ZrHf2Co6Si6 (Fmmm), Ga-for-Si substitution (Ga_Si) (site 2 of 2), 1 in every 18 substituted by r2SCAN+rVV10 → density of states within about 0.4 eV of the Fermi energy 0.479 states/eV per atom
NiRu2 (Cmcm) by HSEsol → density of states within about 0.4 eV of the Fermi energy 0.815 states/eV per atom
Rh2SrP2 (I4/mmm) by r2SCAN-L → density of states within about 0.4 eV of the Fermi energy 0.684 states/eV per atom
Rh2CaBaGe2 (P4mm), neutral vacancy on the Rh sublattice (V_Rh), periodic cell with 24 atoms by HSE06 → density of states within about 0.4 eV of the Fermi energy 0.453 states/eV per atom
FeMnZrP2 (I-4m2), Ti-for-Zr substitution (Ti_Zr), 1 in every 5 substituted by TM → density of states within about 0.4 eV of the Fermi energy 0.627 states/eV per atom
Au2Nb (P6/mmm) by rev-vdW-DF2 → density of states within about 0.4 eV of the Fermi energy 0.370 states/eV per atom
Ir3Ru (P63/mmc), Co-for-Ru substitution (Co_Ru), 1 in every 6 substituted by HSE12s → density of states within about 0.4 eV of the Fermi energy 0.780 states/eV per atom, spin polarisation of the electronic states near the Fermi level 20.37 %, net spin magnetisation per cell 2.64 μ_B, maximum local spin moment 2.629 μ_B
CuMg4O5 (I4/mmm), Au-for-Cu substitution (Au_Cu), 1 in every 5 substituted by r2SCAN+D3(BJ) → density of states within about 0.4 eV of the Fermi energy 0.125 states/eV per atom, spin polarisation of the electronic states near the Fermi level -11.48 %, net spin magnetisation per cell 3.229 μ_B, maximum local spin moment 0.542 μ_B
RhIr2W (Amm2) by r2SCAN+SOC → density of states within about 0.4 eV of the Fermi energy 0.603 states/eV per atom
B20 AlPt (P213), Zn-for-Pt substitution (Zn_Pt), 1 in every 16 substituted by PBEsol → density of states within about 0.4 eV of the Fermi energy 0.136 states/eV per atom
β-Nb2C (P-31m), Sn substituting for Nb, 1 in 18 by HSE06 (remark: doubtful: the average over energy may be far from the value at the Fermi level itself, and can even change the other way) → density of states within about 0.4 eV of the Fermi energy 0.344 states/eV per atom
Au8In3 (C2/m), Sn substituting for In (next to 11 Au and 1 In), 1 in 9 by HSE06 → density of states within about 0.4 eV of the Fermi energy 0.243 states/eV per atom
Nb2MnPd (P4/mmm) by r2SCAN → density of states within about 0.4 eV of the Fermi energy 0.708 states/eV per atom
Ga4Pd8Y (C2/m), In-for-Ga substitution (In_Ga), 1 in every 8 substituted by r2SCAN+rVV10 → density of states within about 0.4 eV of the Fermi energy 0.392 states/eV per atom
Ba3AgSb2O9 (P-3m1), neutral H interstitial, 45-atom cell by PBEsol (remark: doubtful: a missing or small moment may come from starting with too little spin, or none) → density of states within about 0.4 eV of the Fermi energy 0.191 states/eV per atom
Co3Ru7 (P-6m2) by LDA → density of states within about 0.4 eV of the Fermi energy 1.078 states/eV per atom, spin polarisation of the electronic states near the Fermi level -2.23 %, maximum local spin moment 0.939 μ_B
Ga2TaSr3O9 (P-3m1), Ge-for-Ga substitution (Ge_Ga), 1 in every 4 substituted by HSE06 → density of states within about 0.4 eV of the Fermi energy 0.286 states/eV per atom
AlCr6P (Pm-3), Cu-for-Cr substitution (Cu_Cr), 1 in every 24 substituted by PBEsol → density of states within about 0.4 eV of the Fermi energy 0.740 states/eV per atom
Al2In2N3Sb (Pm), Si-for-N substitution (Si_N) (site 3 of 6), 1 in every 12 substituted by GAM → density of states within about 0.4 eV of the Fermi energy 0.127 states/eV per atom
Al5ZnS8 (I-4m2), neutral vacancy on the Al sublattice (V_Al) (4-fold site), periodic cell with 28 atoms by PBEsol → density of states within about 0.4 eV of the Fermi energy 0.237 states/eV per atom
Pt4Sr2Si3 (C2) by r2SCAN+SOC (remark: doubtful: the cell's symmetry or starting geometry may have kept it from a lower structure) → density of states within about 0.4 eV of the Fermi energy 0.512 states/eV per atom
WTa3C4 (C2/m) by rev-vdW-DF2 → density of states within about 0.4 eV of the Fermi energy 0.354 states/eV per atom
Ru2YLaSi2 (P4mm), Zr-for-Y substitution (Zr_Y), 1 in every 4 substituted by rMS-RPBEl → density of states within about 0.4 eV of the Fermi energy 0.616 states/eV per atom
ZrIrSn (P-62c), Mn substituting for Ir (10-fold site), 1 in 12 by vdW-DF-cx → density of states within about 0.4 eV of the Fermi energy 0.440 states/eV per atom
Ag2ScSb (P4/mmm) by PBEsol → density of states within about 0.4 eV of the Fermi energy 0.348 states/eV per atom
Zr4ScSe8 (R-3m), neutral vacancy on the Zr sublattice (V_Zr) (site 2 of 2), periodic cell with 26 atoms by r2SCAN → density of states within about 0.4 eV of the Fermi energy 0.357 states/eV per atom
ZnCu6 (R-3) by BEEF-vdW → density of states within about 0.4 eV of the Fermi energy 0.292 states/eV per atom
Bi2PtNiO8 (P2/m), Sn-for-Bi substitution (Sn_Bi), 1 in every 4 substituted by LDA → density of states within about 0.4 eV of the Fermi energy 0.424 states/eV per atom, spin polarisation of the electronic states near the Fermi level -7.11 %, net spin magnetisation per cell 2.768 μ_B, maximum local spin moment 0.956 μ_B
Ti2Ir6B (P4/mmm) by r2SCAN+rVV10 → density of states within about 0.4 eV of the Fermi energy 0.354 states/eV per atom
SnNi2Sc5 (Fmmm) by BLYP → density of states within about 0.4 eV of the Fermi energy 1.186 states/eV per atom
Ir3Si (I4/mcm) by HSE06 → density of states within about 0.4 eV of the Fermi energy 0.378 states/eV per atom
Pt7Cu5 (Pmm2) by HSE06 → density of states within about 0.4 eV of the Fermi energy 0.483 states/eV per atom